Computed values

Compound	Symmetry	System	Functional	Result	measured
ordered In0.5Ga0.5Sb	P3m1, trigonal	-	GGA-PBEsol	lattice constant a 4.453 Å; lattice constant c 7.355 Å; density 5.627 g/cm³; mean distance to the nearest neighbour 2.698 Å	-
2H-SiC	P63mc	-	GGA-PBEsol	lattice constant a 3.075 Å; lattice constant c 5.047 Å; density 3.221 g/cm³; mean distance to the nearest neighbour 1.883 Å; shortest distance from Si to its first shell of neighbours 1.883 Å; longest distance from Si to its first shell of neighbours 1.897 Å	a = 3.081, c = 5.039 Å (α, wurtzite), density = 3.2 g/cm³ (2H wurtzite, single crystal, X-ray density, X-ray diffraction)
SrAl2GeO6	P4/mmm	at 2 GPa	GGA-PBEsol	lattice constant a 3.730 Å; lattice constant c 7.380 Å; density 5.017 g/cm³; mean distance to the nearest neighbour 1.998 Å; mean distance from the Al site to its 6 nearest neighbours 1.859 Å	-
ordered Si0.5Ge0.25Sn0.25	P3m1, trigonal	-	GGA-PBE	lattice constant a 4.054 Å; lattice constant c 13.80 Å; density 4.186 g/cm³; mean distance to the nearest neighbour 2.486 Å	-